Computed values

4H-NbSe2 [P-6m2], Bi substituting for Se (site 4 of 4), 1 in 24
functional: GFN1-xTB (tight binding)
remark: doubtful: the average over energy may be far from the value at the Fermi level itself, and can even change the other way
density of states within about 0.4 eV of the Fermi level: 1.055 states/eV per atom

Ti₃GaCN [P-3m1]
functional: DFT-LDA
density of states within about 0.4 eV of the Fermi level: 0.407 states/eV per atom

ordered NbWSe₃.₅Te₀.₅ [P1], arsenic on the selenium site (site 3 of 7), 1 in 14
functional: r2SCAN+D3(BJ)
density of states within about 0.4 eV of the Fermi level: 0.461 states/eV per atom

IrCo3Ag3Cu [P-4m2], neutral Ag-on-Ir antisite, 32-atom cell
functional: DFT-LDA
density of states within about 0.4 eV of the Fermi level: 1.075 states/eV per atom
spin polarisation near the Fermi level: -60.99 %
net spin moment of the cell: 21.54 μB
largest spin moment on one atom: 1.670 μB

ordered Zr₀.₅Ti₀.₅Se₂ [P2/m]
functional: rVV10+SOC
density of states within about 0.4 eV of the Fermi level: 0.326 states/eV per atom

Pd₄Si [Fdd2], germanium on the silicon site, 25% Ge
functional: DFT (r2SCAN)
density of states within about 0.4 eV of the Fermi level: 0.431 states/eV per atom

La₂Pd₂Bi [P4/mbm]
functional: rSCAN
density of states within about 0.4 eV of the Fermi level: 0.582 states/eV per atom

Hf₆CN₂ [P-31m]
functional: MVS
density of states within about 0.4 eV of the Fermi level: 0.592 states/eV per atom

HfIrRhSn [I-4m2], zirconium on the hafnium site, 1 in 8
functional: mBEEF
remark: doubtful
density of states within about 0.4 eV of the Fermi level: 0.360 states/eV per atom

Sc₂Sn₃Bi [I4₁/amd], germanium on the tin site (next to 2 Bi, 6 Sc and 4 Sn), 1 in 12
functional: hybrid DFT (HSE06)
density of states within about 0.4 eV of the Fermi level: 0.376 states/eV per atom

Pd₅Al₂ [C2/c], platinum on the palladium site (12-fold site), 1 in 20
functional: vdW-DF3-opt2
density of states within about 0.4 eV of the Fermi level: 0.364 states/eV per atom

Ag₆Al [R-3], neutral silver vacancy, 28-atom cell
functional: rVV10
density of states within about 0.4 eV of the Fermi level: 0.289 states/eV per atom